Calculated properties

(101) surface of α-cristobalite SiO₂ with 4.9 Q³ silanols per nm², reaction O-Zr(C5H5)(NMe2)2* + H2 → O-ZrH(C5H5)(NMe2)* + HNMe2 (co-reactant's ligand exchange; following O-H* + ZrCp(NMe2)3 → O-Zr(C5H5)(NMe2)2* + HNMe2; the grafted Zr is bonded to one O of the surface), computational cell spanning 1.63 nm^2 by rev-vdW-DF2//r2SCAN+rVV10 (remark: not checked against measurements; includes a rearrangement after desorption; other bonds change too) → desorption energy E_des of the gaseous product -0.22 eV
hydroxylated α-Al2O3(0001), with 15.3 bridging OH per nm², reaction O-H* + Ta(NtBu)(NMe2)3 → O-Ta(NtBu)(NMe2)2* + HNMe2 (first ligand exchange), 1.37 nm² cell by r2SCAN+rVV10 (remark: not checked against measurements; includes a rearrangement after desorption; other bonds change too) → desorption energy E_des of the gaseous product -1.21 eV